DFT results

K4SrSi3O9 (Ama2)
functional: r²SCAN shifted to the HSE06 gap
refractive index in the long-wavelength limit: 1.58
ε_inf: 2.50
n at 589 nm: 1.59
Δn (long-wavelength limit): 0.005
refractive-index anisotropy at 589 nm: 0.005
ν_d: 68